{"compound": "hafnium nitride bromide", "system": "2D form, biaxially strained in plane by +3%", "method": "PET-OMat-S+D3(BJ) (machine-learned potential)", "remark": "without LO-TO splitting", "highest optical phonon frequency at Γ [cm^-1]": 602}
{"compound": "SnGe3Si2N8", "space_group": "Pm", "system": "+1.5% uniaxial strain along [100]", "method": "DFT (PBE)", "volume [Å³/atom]": 12.7}